Computed values

PET-OMAD-S (machine-learned potential) run on SrCu2Al3 (space group P6/mmm) finished: C44 = 57.61 GPa, ν_VRH = 0.231, isotropic aggregate VP = 5.545 km/s, speed of sound (shear waves, polycrystal) = 3.279 km/s, ΘD (elastic) = 415.5 K
PET-OMAD-S (machine-learned potential) run on ordered Mg0.5Cd0.5Se0.5Te0.5 (space group No. 160) finished: C44 = 10.74 GPa, ν_VRH = 0.363, isotropic aggregate VP = 3.495 km/s, speed of sound (shear waves, polycrystal) = 1.622 km/s, ΘD (elastic) = 174.5 K